Simulation summary

Q: What does r2SCAN+rVV10 give for SmB7O16H8 (P-1)?
A: The hole mass (at 16° from the normal to the bc plane) is 4.3 m_e and the hole mass (at 13° from b) is 16 m_e.

Task: estimate the r2SCAN+rVV10 result for Lu2Te5O13 (P-1).
Answer: shear modulus 34.7 GPa, Young's modulus 84.9 GPa, Poisson ratio 0.22, density 6.78 g/cm³, hydrostatic bulk modulus 49.5 GPa and universal anisotropy index 0.95

Task: estimate the HSE06 result for C5H4BrNO3 (Pna2_1).
Answer: calculated band gap 3.3 eV

Q: What does r2SCAN give for PtAgO2 (C2/m)?
A: The energy above hull is 51 meV/atom, the cohesive energy is 3.99 eV/atom, the density is 10.57 g/cm³ and the formation energy with spin-orbit coupling is -0.442 eV/atom.

Task: estimate the r2SCAN result for Zr6Zn5Ga (Immm).
Answer: unscreened plasma energy of free electrons 2.99 eV, lowest plasmon 15.24 eV, sunlight absorbed by an opaque piece 45 %, daylight through a 10 nm film 17 %, width of hyperbolic range 0.00 eV and mean interband ε2 from 800 to 2500 nm 26

Task: estimate the r2SCAN result for Mg4ScBa (F-43m).
Answer: wavelength (dip in reflectance) 670 nm and reflectance (dip in reflectance) 37 %

Q: What does r2SCAN+rVV10 shifted to the HSE06 gap give for NpMgCl6 (R-3)?
A: The refractive index at 589 nm (across c) is 1.88 and the refractive index at 589 nm (along c) is 1.89.

Task: estimate the r2SCAN+rVV10 result for BaGeTe2 (C2/c).
Answer: calculated least direct gap with spin-orbit coupling 1.80 eV

Task: estimate the r2SCAN result for Ba4Pt5P5 (Cmcm).
Answer: states at the Fermi level per eV per atom of its element (Ba 5d) 0.24, states at the Fermi level per eV per atom of its element (Pt 5d) 0.30 and states at the Fermi level per eV per atom of its element (P 3p) 0.41

Q: What does r2SCAN+rVV10 give for TeSe2 (C2)?
A: The gap slope with pressure is -202 meV/GPa, the calculated gap slope with log volume is 3.43 eV, the calculated least direct gap slope with log volume is 4.18 eV and the hydrostatic bulk modulus is 17.0 GPa.

Q: What does r2SCAN give for Al2NbTi9 (P4/mmm)?
A: The volume is 17 Å³/atom.

Q: What does HSE06 give for ZnSiF6 (zinc fluorosilicate) (R-3)?
A: The calculated band gap is 8.6 eV.